the gas-phase oxidative addition Ir(acac)(cod) + CH3OH → IrH(CH3O)(acac)(cod) (acac: acetylacetonate, cod: 1,5-cyclooctadiene) was studied in r2SCAN-D4//ωB97X-D3(BJ) (remark: the same calculation in ωB97M-V missed its lab check on activation energies), where its activation enthalpy at 298 K (from separated reactants, singlet path) equals 103.8 kJ/mol.
the gas-phase protolysis MoH2Cp2 + HBr → MoHCp2Br + H2 was studied in ωB97M-V//ωB97X-D3(BJ) (remark: this method missed its lab check on activation energies), where its activation enthalpy at 298 K (from separated reactants, singlet path) equals 82.0 kJ/mol.